First-principles data

crystal, space group, case, method, remark, result
corundum (Al2O3), -, "O_i-Y_Al complex, charge 0, atom: Y with 7 O at 2.08 to 2.36 Å, part of the defect", r2SCAN meta-GGA, -, Y Bader charge q (ground state) 2.18 e
cubic Y2O3, -, "H_i-Zr_Y complex, net charge 0, on the yttrium lattice site with 6 Y–O bonds of 2.28 Å", r2SCAN meta-GGA, -, Bader atomic charge at a single Y site (distance to defect centre: 3.4 Å) 2.20 e; Bader atomic charge at a single O site (distance to defect centre: 3.6 Å) -1.44 e; Bader atomic charge at a single O site (distance to defect centre: 3.8 Å) -1.45 e; Bader atomic charge at a single O site (distance to defect centre: 4.1 Å) -1.45 e; Bader atomic charge at a single O site (distance to defect centre: 4.2 Å) -1.45 e; Bader atomic charge at a single Y site (distance to defect centre: 4.4 Å) 2.20 e
AuAl2, #225, Y_Au, r2SCAN meta-GGA, -, q_Bader(Y) 1.59 e; local magnetic moment on Y 0 μB; Ω_rel 7.6 Å3; minimum Y-Al distance 2.90 angstrom; minimum Y-Au distance 2.99 angstrom
W, Im-3m, Y on W's site, r2SCAN meta-GGA, -, q_Bader(Y) 1.28 e; local magnetic moment on Y 0 μB; Ω_rel 7.4 Å3; minimum Y-W distance 2.81 angstrom
"silanol-terminated SiO2 (α-cristobalite, (101) face) with 4.9 single ≡Si–OH sites per nm²", -, "Y atom (in C12H14O3Y; bonded to 9 C, and to 2 O of the surface) of the adsorbed product of the step O-Y(MeCp)2* + O3 → O-Y(MeCp)(MeCpO3)* (earlier: Y(MeCp)3 binds at O-H and loses MeCp as MeCpH), 0.61 nm⁻² coverage", r²SCAN on r²SCAN+rVV10 geometries, the product may have lower forms, "ground-state q_Bader(Y) 2.04 e; QTAIM charge of Y in the presence of the core hole, including the hole's charge 2.15 e; Bader electrons gained by the adsorbate upon core-hole creation (overestimates the charge transfer) 0.18"